Computed values

## SrCuF5 [C2/c, no. 15], bands: r2scan, kelvin: 600
r2SCAN+DMFT on the frontier bands at 600 K results
instantaneous local moment along one axis by DMFT on the frontier bands: 1.99 μB

## layered LiVO2, bands: r2scan, kelvin: 600
r2SCAN+DMFT on the frontier bands at 600 K results
instantaneous local moment along one axis by DMFT on the frontier bands: 1.99 μB

## low-temperature monoclinic Sr3Cr2O8, bands: r2scan, kelvin: 600
r2SCAN+DMFT on the frontier bands at 600 K results
instantaneous local moment along one axis by DMFT on the frontier bands: 1 μB